DFT results

RuFe4B2P [I4/mcm] was studied in DFT (PBE), where its total magnetic moment per atom equals 0.91 Bohr magnetons per atom.

Within DFT (PBE), CoNiSi4 [R-3m, rhombohedral] (uniaxial strain ε = -0.8% along [0001]) is found to have a mean transverse strain ε_trans of 0.191 %.

Within PET-OMat-S (machine-learned potential), Ta2Nb3MoC6 [P3m1, trigonal] is found to have a B_0 of 300 GPa.

Within SevenNet-0 (machine-learned potential), NbRuCoAl [P4mm] (-1% uniaxial strain along [001]) (remark: doubtful: it relaxed to a cell whose proportions differ from the given one's by over 8%) is found to have a lowest zone-center optical phonon frequency (negative if imaginary) of 90.23 cm^-1.

TaSbO5 [P2/m, monoclinic] (+2.4% (001) biaxial strain) was studied in DFT (PBEsol), where its conduction-band effective mass equals 0.25 m₀.

Within DFT (PBEsol), Mg14AlSb [P-6m2, hexagonal] is found to have a mean density of states in a window of roughly ±0.4 eV centred on E_F of 0.404 states/eV per atom.

Within DFT (r2SCAN), BC8 C (-1.2% (110) biaxial strain) is found to have a harmonic mean of the directional hole effective masses of 0.459 m₀, an E_strain of 6.156 meV/atom and an average in-plane normal stress (+ tensile, − compressive) of -14.60 GPa. Experimentally, C (diamond, Fd-3m) has a hole mass of 1.1 m_e (single crystal, effective mass from Hall data, natural p-type, Hall measurements).

Within DFT (PBEsol), beta-Mo2N is found to have a mean density of states in a window of roughly ±0.2 eV centred on E_F of 0.688 states/eV per atom.